Simulation summary

## AlH2(N(CH3)2) adsorbed on Al-terminated θ-CuAl2(001)
detailed balance with unit sticking on r2SCAN+rVV10//rev-vdW-DF2 results
remark: the same calculation in rev-vdW-DF2 missed its lab check on binding energies; some starts fell apart, so it may be short-lived
log10 of the desorption rate constant in s⁻¹ (200 °C): -8.4
log10 of the desorption rate constant in s⁻¹ (300 °C): -3.8
log10 of the desorption rate constant in s⁻¹ (400 °C): -0.6

## CH₂CCHCCH on the (321) surface of molybdenum
detailed balance with unit sticking on RPBE//rev-vdW-DF2 results
remark: the same calculation in rev-vdW-DF2 missed its lab check on binding energies
log10 of the desorption rate constant in s⁻¹ (200 °C): -27.7
log10 of the desorption rate constant in s⁻¹ (300 °C): -19.4
log10 of the desorption rate constant in s⁻¹ (400 °C): -13.6